Q: What does r2SCAN+rVV10 give for BiPCl [C2/m]?
A: The calculated bandgap in the monolayer limit is 0.85 eV, the calculated minimum vertical band gap of the free-standing layer is 1.35 eV and the calculated E_g (monolayer, with SOC) is 0.20 eV.

Task: estimate the r2SCAN+rVV10 result for arsenic triselenide [P21/c, No. 14].
Answer: calculated bandgap in the monolayer limit 2.04 eV and calculated minimum vertical band gap of the free-standing layer 2.24 eV

Task: estimate the HSE06 result for SiS2 [P21/c].
Answer: calculated bandgap in the monolayer limit 4.55 eV

Q: What does HSE06 give for PbSbSe2F [P4/nmm, No. 129]?
A: The calculated bandgap in the monolayer limit is 0.40 eV.

Q: What does r2SCAN+rVV10 give for zirconium nitride chloride [Pmmn, No. 59]?
A: The calculated bandgap in the monolayer limit is 2.25 eV.

Q: What does r2SCAN+rVV10 give for VTeSe4 [P-1]?
A: The calculated bandgap in the monolayer limit is 0.00 eV.

Q: What does HSE06 give for MoTe2 [P-6m2]?
A: The calculated bandgap in the monolayer limit is 1.51 eV.

Q: What does HSE06 give for C6H4Cl2CuN2S [P21/m, No. 11]?
A: The calculated bandgap in the monolayer limit is 2.62 eV.

Task: estimate the HSE06 result for HfP2S6 [R3].
Answer: calculated bandgap in the monolayer limit 3.12 eV

Task: estimate the HSE06 result for RaPbF4 [P4/nmm, No. 129].
Answer: calculated bandgap in the monolayer limit 5.37 eV

Q: What does HSE06 give for PbCN2 [Pnma]?
A: The calculated bandgap in the monolayer limit is 3.04 eV.

Task: estimate the HSE06 result for diiodine hexaoxide [P-1, No. 2].
Answer: calculated bandgap in the monolayer limit 3.67 eV

Task: estimate the r2SCAN+rVV10 result for BiICl4 [C2/c, No. 15].
Answer: calculated bandgap in the monolayer limit 2.74 eV, calculated minimum vertical band gap of the free-standing layer 2.76 eV and calculated E_g (monolayer, with SOC) 1.98 eV

Q: What does HSE06 give for vanadium diselenide [Fmm2, No. 42]?
A: The calculated bandgap in the monolayer limit is 0.93 eV.

Task: estimate the r2SCAN+rVV10 result for Eu(SH)Br [P63mc, No. 186].
Answer: calculated bandgap in the monolayer limit 1.02 eV and calculated minimum spin-conserving direct band gap of the monolayer 1.08 eV

Task: estimate the HSE06 result for InTeBr [P21/c, No. 14].
Answer: calculated bandgap in the monolayer limit 3.02 eV